At the r2SCAN+rVV10 shifted to the HSE06 gap level, orthorhombic NaAuUSe₃ (No. 63) shows an absorption threshold for vertical transitions at α = 10 μm⁻¹ of 2.96 eV.

According to r2SCAN+rVV10 shifted to the HSE06 gap, monoclinic Tl₂TmNpSe₄ (No. 10) (remark: 4f levels left out) has an absorption threshold for vertical transitions at α = 10 μm⁻¹ of 2.52 eV.

At the r2SCAN+U shifted to the HSE06 gap level, triclinic Mn₄(P₄O₁₃)(PO₄)(P₂O₇) (No. 2) shows an absorption threshold for vertical transitions at α = 10 μm⁻¹ of 3.40 eV.

At the r2SCAN shifted to the HSE06 gap level, triclinic GdNb₂O₆ (No. 2) shows an absorption threshold for vertical transitions at α = 10 μm⁻¹ of 1.35 eV and an absorption coefficient at 589 nm from direct transitions of 13 per μm.

According to r2SCAN+U shifted to the HSE06 gap, Zn2V4O9 (P-1) has an absorption threshold for vertical transitions at α = 10 μm⁻¹ of 0.97 eV.

According to r2SCAN+rVV10 shifted to the HSE06 gap, monoclinic Sr₂PuBr₆ (No. 12) has an absorption threshold for vertical transitions at α = 10 μm⁻¹ of 2.05 eV.

According to r2SCAN shifted to the HSE06 gap, trigonal Ba₄Cr₂NbS₉ (No. 150) has an absorption threshold for vertical transitions at α = 10 μm⁻¹ of 3.13 eV.

At the r2SCAN+rVV10 shifted to the HSE06 gap level, triclinic C₁₄H₁₁FN₂OS (No. 2) shows an absorption threshold for vertical transitions at α = 10 μm⁻¹ of 3.93 eV.